Relaxed structures from a DFT study of atomic Cl adsorbed on Si-terminated tetragonal WSi2(112) precovered with 4.0 N(CH3)2 per nm²

They can include metastable forms and reference structures, such as a clean host or a free molecule. Learned potentials proposed many of the starting structures, and made any amorphous part.

A slab (C10ClH30N5Si60W24), relaxed in rev-vdW-DF2 with the first 48 atoms held:
130
Lattice="12.8777 0 0 -3.2607 9.6582 0 0 0 25" pbc="T T F"
Si 3.079 3.092 6
Si 9.518 3.092 6
Si -0.154 6.311 6
Si 6.285 6.311 6
Si 3.051 9.531 6
Si 9.49 9.531 6
Si 5.51 2.3 6.67
Si 11.949 2.3 6.67
Si 2.276 5.519 6.67
Si 8.715 5.519 6.67
Si -0.957 8.739 6.67
Si 5.482 8.739 6.67
W 1.479 1.485 7.322
W 7.918 1.485 7.322
W 4.685 4.705 7.322
W 11.124 4.705 7.322
W 1.451 7.924 7.322
W 7.89 7.924 7.322
Si 3.887 0.671 7.973
Si 10.326 0.671 7.973
Si 0.654 3.89 7.973
Si 7.093 3.89 7.973
Si 3.86 7.109 7.973
Si 10.299 7.109 7.973
Si 3.085 3.098 8.643
Si 9.524 3.098 8.643
Si -0.148 6.317 8.643
Si 6.29 6.317 8.643
Si 3.057 9.537 8.643
Si 9.496 9.537 8.643
W 5.493 2.283 9.294
W 11.932 2.283 9.294
W 2.26 5.503 9.294
W 8.699 5.503 9.294
W -0.973 8.722 9.294
W 5.465 8.722 9.294
Si 1.462 1.468 9.946
Si 7.901 1.468 9.946
Si 4.668 4.688 9.946
Si 11.107 4.688 9.946
Si 1.435 7.907 9.946
Si 7.874 7.907 9.946
Si 3.893 0.676 10.616
Si 10.332 0.676 10.616
Si 0.66 3.896 10.616
Si 7.099 3.896 10.616
Si 3.866 7.115 10.616
Si 10.304 7.115 10.616
W 9.49 9.536 11.243
W 3.083 3.099 11.269
W 9.524 3.096 11.258
W -0.151 6.316 11.255
W 6.291 6.314 11.256
W 3.056 9.538 11.262
Si 5.502 2.305 11.896
Si 11.945 2.31 11.867
Si 2.272 5.531 11.887
Si 8.726 5.511 11.884
Si -0.947 8.735 11.882
Si 5.476 8.742 11.884
Si 1.451 1.463 12.778
Si 7.9 1.461 12.771
Si 4.672 4.68 12.792
Si 11.09 4.677 12.807
Si 1.42 7.891 12.813
Si 7.863 7.895 12.75
W 10.346 0.684 13.148
W 0.673 3.913 13.146
W 7.122 3.909 13.148
W 10.321 7.146 13.145
W 3.89 0.685 13.152
W 3.892 7.136 13.15
Si 9.432 9.489 13.828
Si 9.48 3.034 13.879
Si 3.063 3.051 13.881
Si -0.204 6.263 13.867
Si 6.274 6.258 13.854
Si 3.019 9.483 13.858
Si 12.095 2.256 14.446
Si 5.703 2.215 14.529
Si 2.4 5.538 14.505
Si 8.771 5.63 14.501
Si 5.654 8.685 14.522
Si -1.006 8.89 14.523
N 8.883 5.42 16.23
N 2.23 5.66 16.241
H 2.526 7.753 16.23
N -1.204 9.051 16.238
N 5.642 2.218 16.28
H -1.915 5.808 16.251
N 5.693 8.581 16.254
H 3.717 0.673 16.378
H 9.852 0.815 16.443
H 4.573 4.042 16.361
H 4.783 6.68 16.419
H 9.895 7.921 16.404
H 6.829 0.489 16.522
H 6.906 4.76 16.471
Cl -0.661 2.108 16.589
H 1.719 3.638 16.553
C 10.205 5.258 16.827
C 1.999 6.981 16.812
H 0.917 7.232 16.811
H 8.14 3.562 16.944
H 10.499 4.192 16.851
C 7.888 4.644 16.943
C 2.927 0.253 17.016
C 4.892 3.218 17.018
C 1.562 4.624 17.009
C 5.326 7.412 17.034
C -2.297 8.511 17.028
C 6.394 9.579 17.045
C 6.305 1.245 17.126
H 0.468 4.795 17.064
H 7.364 9.194 17.414
H 2.349 1.086 17.461
H 3.983 2.785 17.478
H 6.228 6.927 17.455
H -2.869 9.333 17.494
H 5.587 0.723 17.789
H 7.059 1.734 17.774
H 5.501 3.649 17.834
H -1.91 7.863 17.837
H 0.138 9.35 17.847
H 9.049 0.212 17.924
H 10.206 5.635 17.865
H 2.358 7.017 17.856
H 4.676 7.7 17.881
H 1.956 4.601 18.042
H 7.824 4.981 17.994

A slab (C10ClH30N5Si60W24), relaxed in rev-vdW-DF2 with the first 48 atoms held:
130
Lattice="12.8777 0 0 -3.2607 9.6582 0 0 0 25" pbc="T T F"
Si 3.079 3.092 6
Si 9.518 3.092 6
Si -0.154 6.311 6
Si 6.285 6.311 6
Si 3.051 9.531 6
Si 9.49 9.531 6
Si 5.51 2.3 6.67
Si 11.949 2.3 6.67
Si 2.276 5.519 6.67
Si 8.715 5.519 6.67
Si -0.957 8.739 6.67
Si 5.482 8.739 6.67
W 1.479 1.485 7.322
W 7.918 1.485 7.322
W 4.685 4.705 7.322
W 11.124 4.705 7.322
W 1.451 7.924 7.322
W 7.89 7.924 7.322
Si 3.887 0.671 7.973
Si 10.326 0.671 7.973
Si 0.654 3.89 7.973
Si 7.093 3.89 7.973
Si 3.86 7.109 7.973
Si 10.299 7.109 7.973
Si 3.085 3.098 8.643
Si 9.524 3.098 8.643
Si -0.148 6.317 8.643
Si 6.29 6.317 8.643
Si 3.057 9.537 8.643
Si 9.496 9.537 8.643
W 5.493 2.283 9.294
W 11.932 2.283 9.294
W 2.26 5.503 9.294
W 8.699 5.503 9.294
W -0.973 8.722 9.294
W 5.465 8.722 9.294
Si 1.462 1.468 9.946
Si 7.901 1.468 9.946
Si 4.668 4.688 9.946
Si 11.107 4.688 9.946
Si 1.435 7.907 9.946
Si 7.874 7.907 9.946
Si 3.893 0.676 10.616
Si 10.332 0.676 10.616
Si 0.66 3.896 10.616
Si 7.099 3.896 10.616
Si 3.866 7.115 10.616
Si 10.304 7.115 10.616
W 3.081 3.095 11.248
W 9.522 3.095 11.261
W -0.144 6.316 11.257
W 6.29 6.321 11.267
W 3.054 9.536 11.254
W 9.493 9.536 11.256
Si 5.515 2.301 11.881
Si 11.951 2.3 11.887
Si 2.276 5.521 11.871
Si 8.71 5.526 11.892
Si -0.966 8.748 11.896
Si 5.476 8.75 11.892
Si 1.45 1.44 12.793
Si 7.889 1.447 12.807
Si 4.665 4.673 12.78
Si 11.104 4.674 12.767
Si 1.445 7.9 12.752
Si 7.879 7.9 12.778
W 3.918 0.701 13.147
W 7.104 3.907 13.149
W 3.879 7.127 13.144
W 10.324 7.121 13.133
W 10.355 0.701 13.154
W 0.677 3.908 13.153
Si 3.04 3.016 13.844
Si 9.488 3.038 13.86
Si -0.169 6.241 13.853
Si 6.276 6.263 13.878
Si 9.475 9.441 13.877
Si 3.018 9.465 13.874
Si 2.508 5.405 14.449
Si 5.587 2.348 14.51
Si 12.096 2.262 14.525
Si 8.974 5.413 14.517
Si -0.623 8.583 14.508
Si 5.658 8.7 14.511
H 8.65 1.255 16.195
N 5.445 2.441 16.231
H 8.244 7.483 16.222
N 5.459 8.8 16.247
H 1.738 0.81 16.346
N 12.095 2.231 16.261
N 8.964 5.497 16.261
N -0.689 8.533 16.256
H 4.204 0.75 16.425
H 0.358 3.988 16.369
H 6.718 4.11 16.362
H 10.946 0.473 16.486
H 9.701 3.557 16.602
Cl 2.617 5.267 16.596
H 0.188 6.643 16.602
H 5.209 6.727 16.57
C 8.268 0.414 16.793
H 7.161 0.475 16.792
H -1.573 6.697 16.921
C 8.466 6.68 16.942
C -1.521 9.525 16.915
C 4.579 1.59 17.024
C -0.038 3.21 17.03
C 6.071 3.496 17.005
C -0.628 7.272 16.984
C 4.937 7.689 17.025
H -2.57 9.18 16.997
C 11.413 1.26 17.094
H 3.832 7.727 17.096
C 9.399 4.453 17.164
H 3.718 2.164 17.418
H 5.306 4.152 17.465
H 7.536 6.452 17.5
H 0.815 2.746 17.563
H 10.629 1.747 17.703
H 9.206 7.065 17.669
H 8.616 0.531 17.836
H 12.121 0.788 17.8
H 6.681 3.063 17.821
H -0.684 3.689 17.79
H 10.272 4.787 17.758
H 2.115 0.074 17.934
H 5.132 1.176 17.889
H 8.603 4.171 17.878
H -0.411 7.473 18.048
H 5.347 7.72 18.052

A slab (C10ClH30N5Si60W24), relaxed in rev-vdW-DF2 with the first 48 atoms held:
130
Lattice="12.8777 0 0 -3.2607 9.6582 0 0 0 25" pbc="T T F"
Si 3.079 3.092 6
Si 9.518 3.092 6
Si -0.154 6.311 6
Si 6.285 6.311 6
Si 3.051 9.531 6
Si 9.49 9.531 6
Si 5.51 2.3 6.67
Si 11.949 2.3 6.67
Si 2.276 5.519 6.67
Si 8.715 5.519 6.67
Si -0.957 8.739 6.67
Si 5.482 8.739 6.67
W 1.479 1.485 7.322
W 7.918 1.485 7.322
W 4.685 4.705 7.322
W 11.124 4.705 7.322
W 1.451 7.924 7.322
W 7.89 7.924 7.322
Si 3.887 0.671 7.973
Si 10.326 0.671 7.973
Si 0.654 3.89 7.973
Si 7.093 3.89 7.973
Si 3.86 7.109 7.973
Si 10.299 7.109 7.973
Si 3.085 3.098 8.643
Si 9.524 3.098 8.643
Si -0.148 6.317 8.643
Si 6.29 6.317 8.643
Si 3.057 9.537 8.643
Si 9.496 9.537 8.643
W 5.493 2.283 9.294
W 11.932 2.283 9.294
W 2.26 5.503 9.294
W 8.699 5.503 9.294
W -0.973 8.722 9.294
W 5.465 8.722 9.294
Si 1.462 1.468 9.946
Si 7.901 1.468 9.946
Si 4.668 4.688 9.946
Si 11.107 4.688 9.946
Si 1.435 7.907 9.946
Si 7.874 7.907 9.946
Si 3.893 0.676 10.616
Si 10.332 0.676 10.616
Si 0.66 3.896 10.616
Si 7.099 3.896 10.616
Si 3.866 7.115 10.616
Si 10.304 7.115 10.616
W 9.521 3.095 11.245
W 3.079 3.099 11.257
W -0.15 6.316 11.265
W 6.289 6.315 11.259
W 3.059 9.536 11.262
W 9.496 9.538 11.263
Si 5.499 2.313 11.892
Si 11.959 2.301 11.871
Si 2.28 5.52 11.888
Si 8.713 5.522 11.88
Si -0.962 8.746 11.886
Si 5.476 8.739 11.888
Si 1.457 1.458 12.802
Si 7.911 1.453 12.754
Si 4.657 4.663 12.807
Si 11.097 4.676 12.77
Si 1.429 7.902 12.785
Si 7.872 7.896 12.774
W 3.909 0.691 13.134
W 10.353 0.694 13.132
W 10.309 7.119 13.146
W 0.676 3.922 13.161
W 7.13 3.916 13.151
W 3.875 7.123 13.153
Si 9.491 3.027 13.836
Si 3.049 3.019 13.879
Si 6.262 6.248 13.858
Si -0.197 6.274 13.871
Si 3.047 9.466 13.869
Si 9.465 9.479 13.878
Si 5.777 2.187 14.496
Si 11.955 2.37 14.456
Si 2.375 5.546 14.524
Si 8.881 5.475 14.513
Si 5.759 8.615 14.512
Si -0.782 8.686 14.503
H 1.468 1.025 16.23
N 5.638 2.227 16.237
N 8.988 5.332 16.235
N -0.807 8.816 16.246
H 8.332 1.002 16.259
H 5.533 4.334 16.254
N 2.323 5.545 16.259
N 5.767 8.664 16.255
H 7.833 3.575 16.403
H 0.916 3.989 16.371
H 10.244 7.011 16.372
H 3.73 7.103 16.427
H 5.551 0.138 16.531
Cl 11.746 2.341 16.605
H 6.498 6.71 16.578
H 0.411 7.138 16.58
C 5.192 3.471 16.846
C 1.634 0.164 16.895
H 4.086 3.511 16.898
C 8.745 0.253 16.951
C 5.232 1.072 17.017
C 8.434 4.249 17.027
C 1.509 4.629 17.035
C 9.854 6.203 17.007
H 4.134 1.035 17.143
C 3.161 6.413 17.067
C 6.37 7.664 17.113
C -0.127 7.911 17.148
H -2.622 9.429 17.19
H 9.655 0.679 17.411
H 10.709 5.631 17.418
H 9.244 3.661 17.497
H 7.37 7.987 17.466
H 2.134 3.98 17.678
H 0.81 5.175 17.698
H 3.874 5.823 17.674
H 8 0.079 17.752
H 2.13 0.54 17.809
H 7.79 4.648 17.835
H 2.548 7.011 17.768
H -0.829 7.411 17.841
H 0.612 8.453 17.77
H 5.59 3.565 17.873
H 9.307 6.651 17.859
H 5.696 1.113 18.021
H 5.741 7.484 18.006

A slab (C10H30N5Si60W24), relaxed in rev-vdW-DF2 with the first 48 atoms held:
129
Lattice="12.8777 0 0 -3.2607 9.6582 0 0 0 25" pbc="T T F"
Si 3.079 3.092 6
Si 9.518 3.092 6
Si -0.154 6.311 6
Si 6.285 6.311 6
Si 3.051 9.531 6
Si 9.49 9.531 6
Si 5.51 2.3 6.67
Si 11.949 2.3 6.67
Si 2.276 5.519 6.67
Si 8.715 5.519 6.67
Si -0.957 8.739 6.67
Si 5.482 8.739 6.67
W 1.479 1.485 7.322
W 7.918 1.485 7.322
W 4.685 4.705 7.322
W 11.124 4.705 7.322
W 1.451 7.924 7.322
W 7.89 7.924 7.322
Si 3.887 0.671 7.973
Si 10.326 0.671 7.973
Si 0.654 3.89 7.973
Si 7.093 3.89 7.973
Si 3.86 7.109 7.973
Si 10.299 7.109 7.973
Si 3.085 3.098 8.643
Si 9.524 3.098 8.643
Si -0.148 6.317 8.643
Si 6.29 6.317 8.643
Si 3.057 9.537 8.643
Si 9.496 9.537 8.643
W 5.493 2.283 9.294
W 11.932 2.283 9.294
W 2.26 5.503 9.294
W 8.699 5.503 9.294
W -0.973 8.722 9.294
W 5.465 8.722 9.294
Si 1.462 1.468 9.946
Si 7.901 1.468 9.946
Si 4.668 4.688 9.946
Si 11.107 4.688 9.946
Si 1.435 7.907 9.946
Si 7.874 7.907 9.946
Si 3.893 0.676 10.616
Si 10.332 0.676 10.616
Si 0.66 3.896 10.616
Si 7.099 3.896 10.616
Si 3.866 7.115 10.616
Si 10.304 7.115 10.616
W 9.489 9.536 11.246
W 3.078 3.1 11.272
W 9.524 3.095 11.255
W -0.15 6.31 11.256
W 6.289 6.316 11.262
W 3.057 9.536 11.266
Si 5.504 2.304 11.891
Si 11.954 2.301 11.868
Si 2.269 5.529 11.888
Si 8.722 5.511 11.88
Si -0.947 8.742 11.877
Si 5.473 8.739 11.88
Si 1.456 1.464 12.781
Si 7.9 1.459 12.769
Si 4.672 4.68 12.788
Si 11.086 4.688 12.78
Si 1.419 7.89 12.827
Si 7.866 7.899 12.76
W 3.897 0.684 13.149
W 7.119 3.909 13.146
W 10.321 7.144 13.137
W 10.348 0.689 13.161
W 0.674 3.918 13.168
W 3.891 7.133 13.168
Si 9.449 9.5 13.833
Si 3.084 3.051 13.877
Si 9.454 3.065 13.873
Si -0.203 6.283 13.864
Si 6.272 6.256 13.865
Si 3.018 9.486 13.865
Si 11.946 2.371 14.332
Si 5.714 2.213 14.53
Si 2.421 5.5 14.519
Si 8.741 5.668 14.493
Si 5.637 8.702 14.513
Si -0.997 8.879 14.512
N 8.883 5.475 16.227
H -1.907 5.798 16.214
N 5.738 8.648 16.249
N -1.175 9.011 16.238
N 5.678 2.22 16.283
N 2.173 5.54 16.256
H 2.331 7.647 16.298
H 3.804 0.552 16.386
H 10.204 0.711 16.362
H 4.591 4.032 16.382
H 9.864 7.974 16.384
H 6.901 0.515 16.508
H 1.769 3.481 16.5
H 6.871 4.963 16.539
H 4.622 6.869 16.455
H 10.475 4.177 16.782
C 10.207 5.256 16.791
C 1.856 6.829 16.86
H 0.76 7.014 16.86
C 2.98 0.186 17.015
C 4.93 3.211 17.033
H 8.027 3.679 16.98
C 1.522 4.448 16.961
H 0.415 4.55 16.951
C 7.858 4.777 16.979
C -2.346 8.601 16.992
C 6.553 9.576 17.014
C 6.355 1.25 17.119
C 5.186 7.585 17.07
H -2.917 9.488 17.335
H 2.442 1.064 17.427
H 4.034 2.767 17.51
H 7.411 9.054 17.483
H 5.995 7.039 17.593
H 9.221 0.386 17.824
H 5.646 0.702 17.772
H 7.093 1.747 17.781
H 5.548 3.648 17.84
H 10.242 5.605 17.839
H 4.505 7.994 17.841
H 2.21 6.864 17.907
H -2.052 8.026 17.89
H 0.142 9.283 17.872
H 1.854 4.429 18.016
H 7.851 5.126 18.029
